| Crystal | Method | Remark | Reaction energy with each species adsorbed separately [eV] |
|---|---|---|---|
| CH3C(CH2)CH3* → CH3C(CH)CH3* + H* on Ru(0001) | optB88-vdW//rev-vdW-DF2 | not checked against measurements | -0.31 |
| AlHCl* → AlCl* + H* on Mo(110) | r2SCAN+rVV10//rev-vdW-DF2 | this method puts whole depositions too far uphill | -0.22 |